Calculated properties

* the product complex of the gas-phase protolysis Rh(EtCp)(CO)2 + HBr → RhBr(CO)2 + EtCpH, singlet; EtCpH: 1-ethylcyclopentadiene: r²SCAN-D4//ωB97X-D3(BJ) (remark: not checked against measurements) 298 K enthalpy referenced to the isolated reactants -45.1 kJ/mol
* prereaction complex for the ligand exchange WCl5(g) + Al(C2H5)3(g) → W(C2H5)Cl4(g) + Al(C2H5)2Cl(g), multiplicity: doublet: PW6B95-D3(BJ)//ωB97X-D3(BJ) (remark: not checked against measurements; strong spin-orbit coupling is left out) 298 K enthalpy referenced to the isolated reactants -45.6 kJ/mol
* prereaction complex for the ligand exchange MoI4(g) + SiH2Cl2(g) → MoHI3(g) + SiHCl2I(g), triplet state: ωB97M-V//ωB97X-D3(BJ) (remark: not checked against measurements) 298 K enthalpy referenced to the isolated reactants -10.7 kJ/mol
* product complex of the gas-phase ligand exchange Hf(N(CH3)2)4 + Al(CH3)3 → Hf(N(CH3)2)3(CH3) + Al(N(CH3)2)(CH3)2, total electron spin 0: PW6B95-D3(BJ)//ωB97X-D3(BJ) (remark: not checked against measurements) 298 K enthalpy referenced to the isolated reactants -163.0 kJ/mol
* product complex of the gas-phase protolysis Rh(EtCp)(CO)2 + PH3 → Rh(PH2)(CO)2 + EtCpH, singlet; EtCpH: 1-ethylcyclopentadiene: PW6B95-D3(BJ)//ωB97X-D3(BJ) (remark: not checked against measurements) 298 K enthalpy referenced to the isolated reactants 44.2 kJ/mol
* an intermediate of the gas-phase ligand exchange TaHI4 + AlH3 → TaH2I3 + AlH2I, singlet, with both the old and the new bonds: ωB97M-V//ωB97X-D3(BJ) (remark: not checked against measurements) 298 K enthalpy referenced to the isolated reactants -124.3 kJ/mol
* prereactive complex of the gas-phase abstraction V(N(CH3)2)4 + CH3 → V(CH3NCH2)(N(CH3)2)3 + CH4, triplet state: PBE0-D3(BJ)//ωB97X-D3(BJ) (remark: not checked against measurements) 298 K enthalpy referenced to the isolated reactants -6.2 kJ/mol
* reactant complex of the gas-phase protolysis NbH3Cp2 + HCl → NbH2Cp2Cl + H2, total electron spin 0: PBE0-D3(BJ)//ωB97X-D3(BJ) (remark: not checked against measurements) 298 K enthalpy referenced to the isolated reactants -33.3 kJ/mol
* prereaction complex for the ligand exchange GeCl2(CH3)2(g) + Al(CH3)3(g) → GeCl(CH3)3(g) + Al(CH3)2Cl(g), total electron spin 0: PBE0-D3(BJ)//ωB97X-D3(BJ) (remark: not checked against measurements) 298 K enthalpy referenced to the isolated reactants -37.7 kJ/mol
* the product complex of the gas-phase ligand exchange NiCl2 + Ga(CH3)3 → Ni(CH3)Cl + Ga(CH3)2Cl, triplet: PW6B95-D3(BJ)//ωB97X-D3(BJ) (remark: not checked against measurements) 298 K enthalpy referenced to the isolated reactants -128.2 kJ/mol
* reactant complex of the gas-phase oxidative addition MoHCp(CO)2 + SiH2Cl2 → MoH2(SiHCl2)Cp(CO)2, total electron spin 0: PW6B95-D3(BJ)//ωB97X-D3(BJ) (remark: not checked against measurements) 298 K enthalpy referenced to the isolated reactants -77.4 kJ/mol
* reactant complex of the gas-phase oxidative addition CuCp + SiH2Cl2 → CuH(SiHCl2)Cp, total electron spin 0: PW6B95-D3(BJ)//ωB97X-D3(BJ) (remark: not checked against measurements) 298 K enthalpy referenced to the isolated reactants -77.9 kJ/mol
* reactant complex of the gas-phase abstraction Ni(Me-amd)2 + CH3 → Ni(CH3NC(CH3)NCH2)(Me-amd) + CH4, doublet; Me-amd: N,N'-dimethylacetamidinate: ωB97M-V//ωB97X-D3(BJ) (remark: not checked against measurements) 298 K enthalpy referenced to the isolated reactants -28.5 kJ/mol
* the reactant complex of the gas-phase ligand exchange Mo((CH3)3CN)2(N(CH3)2)2 + BH3 → MoH((CH3)3CN)2(N(CH3)2) + BH2N(CH3)2, singlet: PBE0-D3(BJ)//ωB97X-D3(BJ) (remark: not checked against measurements) 298 K enthalpy referenced to the isolated reactants -181.1 kJ/mol
* gas-phase oxidative-addition intermediate (reactants RhCl(PF3) + GeH4, product RhH(GeH3)Cl(PF3)), triplet PES, product bonds already made and reactant bonds still in place: ωB97M-V//ωB97X-D3(BJ) (remark: not checked against measurements) 298 K enthalpy referenced to the isolated reactants -53.7 kJ/mol
* reactant-side complex (gas-phase protolysis, ZrCl3F + HF → ZrCl2F2 + HCl), total electron spin 0: PBE0-D3(BJ)//ωB97X-D3(BJ) (remark: not checked against measurements) 298 K enthalpy referenced to the isolated reactants -26.5 kJ/mol
* ligand-transfer intermediate in the gas-phase reaction WHF5 + AlH3 → WH2F4 + AlH2F, singlet state, old and new bonds both present: PBE0-D3(BJ)//ωB97X-D3(BJ) (remark: not checked against measurements) 298 K enthalpy referenced to the isolated reactants -172.5 kJ/mol
* the reactant complex of the gas-phase protolysis Ru(CH3O)F4 + CH3OH → Ru(CH3O)2F3 + HF, quartet: ωB97M-V//ωB97X-D3(BJ) (remark: not checked against measurements) 298 K enthalpy referenced to the isolated reactants -132.1 kJ/mol
* intermediate of the gas-phase ligand exchange Ta((CH3)3CN)(N(CH3)2)3 + BCl3 → Ta((CH3)3CN)(N(CH3)2)2Cl + BCl2N(CH3)2, singlet state, old and new bonds both present: r²SCAN-D4//ωB97X-D3(BJ) (remark: not checked against measurements) 298 K enthalpy referenced to the isolated reactants -162.2 kJ/mol
* initial complex formed by CoCl2 and Si2H6 en route to Co(SiH3)Cl and SiH3Cl via gas-phase silylation, quartet spin state: r²SCAN-D4//ωB97X-D3(BJ) (remark: not checked against measurements) 298 K enthalpy referenced to the isolated reactants -47.8 kJ/mol
* the reactant complex of the gas-phase abstraction Mo((CH3)3CN)2(N(CH3)2)2 + CH3 → Mo((CH3)3CN)2(CH3NCH2)(N(CH3)2) + CH4, doublet: PBE0-D3(BJ)//ωB97X-D3(BJ) (remark: not checked against measurements) 298 K enthalpy referenced to the isolated reactants -10.0 kJ/mol
* an intermediate of the gas-phase ligand exchange Ti(CH3)2Br2 + Al(CH3)3 → Ti(CH3)3Br + Al(CH3)2Br, singlet, with both the old and the new bonds: ωB97M-V//ωB97X-D3(BJ) (remark: not checked against measurements) 298 K enthalpy referenced to the isolated reactants -29.5 kJ/mol
* MoO2I2·HN(CH3)2 reactant complex preceding gas-phase protolysis to MoO2(N(CH3)2)I + HI, total electron spin 0: r²SCAN-D4//ωB97X-D3(BJ) (remark: not checked against measurements) 298 K enthalpy referenced to the isolated reactants -77.0 kJ/mol
* the product complex of the gas-phase ligand exchange Ru(CH3)F4 + Al(CH3)3 → Ru(CH3)2F3 + Al(CH3)2F, quartet: r²SCAN-D4//ωB97X-D3(BJ) (remark: not checked against measurements) 298 K enthalpy referenced to the isolated reactants -239.1 kJ/mol